According to HSE06 + spin-orbit coupling, InGaAs (In fraction 0.6875)/In0.25Al0.75As0.5625Sb0.4375, coherently strained to (001)-oriented InP has an electron barrier from the first layer into the second of 1.08 eV, a hole barrier from the first layer into the second of -0.0726 eV, a computed first layer's gap of 0.477 eV and a computed second layer's gap of 1.49 eV.
According to a dielectric-dependent hybrid + spin-orbit coupling, β-Al0.5In0.25Ga1.25O3/β-AlIn0.5Ga0.5O3, coherently strained to (−201)-oriented β-AlIn0.5Ga0.5O3 has an electron barrier from the first layer into the second of 0.0956 eV, a computed first layer's gap of 5.06 eV and a computed second layer's gap of 5.14 eV.
At the HSE06 + spin-orbit coupling level, In0.375Ga0.625As0.125Sb0.875/Al0.5Ga0.5As0.1875Sb0.8125, coherently strained to (001)-oriented GaSb shows an electron barrier from the first layer into the second of 0.514 eV, a hole barrier from the first layer into the second of 0.307 eV, a computed first layer's gap of 0.300 eV and a computed second layer's gap of 1.12 eV.
At the HSE06 + spin-orbit coupling level, HgCdTe (Hg fraction 0.25)/MgSeTe (Te fraction 0.25), coherently strained to (001)-oriented Zn0.5625Cd0.4375Te shows an electron barrier from the first layer into the second of 0.853 eV, a hole barrier from the first layer into the second of 1.16 eV, a computed first layer's gap of 0.750 eV and a computed second layer's gap of 2.76 eV.